First-principles data

ωB97M-V/SMD//B3LYP-D4 predicts that Mo-O cleavage by aqueous acetic acid in a MoO₂(OH)-OMoO₂OH cluster representing MoO₃ (3 further explicit waters, etchant at 1 mol/L, a second alternative to the lowest path found, a path on which the metal first binds the new group) (remark: this method missed its lab check; the metal has fewer neighbors than in many solids, so may react far more easily than its film; the metal may hold too few waters; ωB97M-V's barriers on metals are below measured ones; forms with a further bridge, which can be much lower, were left out) has a Gibbs energy barrier at 25 °C (largest rise from the reactants or any minimum reached first) of 59.1 kJ/mol. HSE06-D3//r2SCAN+rVV10 predicts that acetylacetone (enol) adsorbed on bare rutile GeO2(110) (molecularly adsorbed at 0.93 per nm²) (remark: depends on the slab's thickness; at best metastable, as a reacted form is lower in r2SCAN+rVV10) has an adsorption energy (negative if bound) of -1.75 eV.